Computed values

HSE06 on r2SCAN geometries predicts that an O atom (bonded to 4 In at 2.09 to 2.18 Å) in amorphous form of In₂O₃ (defect-free, melt-quenched sample 4) (remark: such values missed their lab check; a learned potential made the glass) has a quadrupole coupling C_Q of ¹⁷O of -2.21 MHz.

DFT (r2SCAN) predicts that Ti substitution for Al at the (112)[11̄0] symmetric tilt GB in CuAl₂ (θ phase) (0.83 nm² per solute atom) (remark: not checked against measurements; the fracture surfaces are metastable) has a Rice-Wang change in the work of separation per solute atom (negative if embrittling) (solute left where the cleavage finds it) of 1.69 eV, a change in the work of separation per area (solute left where the cleavage finds it) of 0.33 J/m² and a free-surface segregation energy from a substitutional site in bulk CuAl2 (negative if bound) (solute left where the cleavage finds it) of 1.25 eV.

DFT (r2SCAN) gives an O atom (bonded to 3 Ga; 3.46 Å from the defect) at an O vacancy holding one H (charge +1; as H on metal; the missing O was bonded to 3 Ga; nearest metals Ga at 1.8 Å, Ga at 2.2 Å, Ga at 2.4 Å, Ga at 3.3 Å and Ga at 3.5 Å) in amorphous Ga-Zn oxide (Ga:Zn = 5:1) (remark: not checked against measurements; a learned potential made the glass; without the cell's charged background, about 0.2 eV higher per unit of positive charge; with the core hole its sign may differ) an initial-state O 1s binding-energy shift (relative to its element's mean in the defect-free film) of -0.08 eV and an initial-state O 1s binding-energy shift (relative to the same atom without the defect) of 0.36 eV.

hybrid DFT (HSE06) predicts that the Crᵢ defect in ordered InAs₀.₂₅P₀.₇₅ (P4̄3m, #215) (ordered alloy) (remark: a lower state may be missing; a further charge may be stable; this method missed its lab check) has a lowest stable charge of 0.00 e.

optB88-vdW//rev-vdW-DF2 gives the reaction CH3NCH2* + O* → CH3NCH* + OH* on W(110) (remark: the same calculation in rev-vdW-DF2 missed its lab check) an activation barrier from the separately adsorbed reactants of 1.61 eV.

PBEsol ΔSCF on r2SCAN geometries gives an N atom (bonded to 6 Ti at 2.05 to 2.15 Å; 1.2 Å into the electrode from the electrode's outer plane that the polarization points away from) in a stack of TiN(111)/orthorhombic Hf₀.₅Zr₀.₅O₂/TiN(111) stack (remark: atoms' shifts narrowly missed their lab check; one small model of the interface; the stack's own moments are left out) a core-level N 1s binding energy (from the Fermi level, calibrated to one measured line) of 397.77 eV, a core-level N 1s binding-energy shift (relative to the mean line inside the electrode) of 0.45 eV, an initial-state part of the N 1s shift (relative to the mean line inside the electrode) of 0.32 eV and a final-state (screening) part of the N 1s shift (relative to the mean line inside the electrode) of 0.13 eV.

PBEsol ΔSCF on r2SCAN+rVV10 geometries predicts that a C atom (in C4H8O; bonded to H, O and C, and to Si of the surface) of reacted butanal (inserted into a surface Si-Si bond) on Cl-terminated Si(100)-(2×1) (one Cl per dimer atom) (at a coverage of 0.85/nm²) (remark: other products may be lower) has a core-level C 1s binding energy (from the vacuum level of the adsorbate-free surface, calibrated to one measured line) of 290.81 eV.

hybrid DFT (HSE06) gives the Cr_Hf defect in m-hafnium(IV) oxide (charge 0, spin 1, about C1 symmetry, nucleus: O with 1 Cr at 1.81 Å and 2 Hf at 2.21 to 2.23 Å, 1.81 Å from the atom with the most spin) an isotropic ¹⁷O hyperfine coupling a of 6.63 MHz, an axial ¹⁷O hyperfine coupling b (A∥ = a + 2b) of -6.58 MHz, a net spin on the atom (in its Voronoi cell) of -0.058 electrons, a net s spin on the atom (in its PAW sphere) of -0.002 electrons and a net p spin on the atom (in its PAW sphere) of -0.063 electrons.

r2SCAN+rVV10//rev-vdW-DF2 predicts that Ru(cyclo-CCHCHCHCH)(C₂H₅)(CO)₂ adsorbed on the Ru(0001) surface (remark: the same calculation in rev-vdW-DF2 missed its lab check; a ligand is bound by another atom than usual) has a formation energy (against Ru(s), CH4(g), H2O(g) and H2(g)) of 8.20 eV.

r2SCAN + Boltzmann transport gives Li₂PdIn (F4̄3m, #216) (remark: this method missed its lab check) an electron mean free path at 295 K, as ρλ over the phonon-limited resistivity of 10.9 nm and a current-weighted electron mean free path at 295 K of 11.5 nm.

DFT (r2SCAN) gives O_i defect in amorphous Ga-Zn oxide, cation ratio Ga:Zn = 1:2 (at a site where it rests at charge 0 as a peroxide ion, with O bonded to Zn at 1.97 Å, Zn at 2.04 Å, Zn at 2.20 Å, and O bonded to Zn at 2.01 Å, Ga at 2.20 Å, Zn at 2.50 Å) (remark: a learned potential made the glass; not checked against measurements, and a related check on crystals missed; a single hole may be bound too weakly; one site in one model; includes a lasting rearrangement of the glass) an effective correlation energy U of -0.25 eV.

PBE0-D3(BJ)/SMD//B3LYP-D4 with no outer waters gives the aqueous conversion of [VO(C3H2O4)(OH)(H2O)2] (distorted octahedral, singlet, ligand bound by 2 carboxyl O) to [VO2(C3H3O4)(H2O)] (trigonal bipyramidal, singlet, ligand bound by 2 carboxyl O, protonated at carboxyl O) (balanced by liquid water; ligand, in any protonation state: malonate) (remark: not checked against measurements) a standard Gibbs energy change at 25 °C of -2.3 kJ/mol.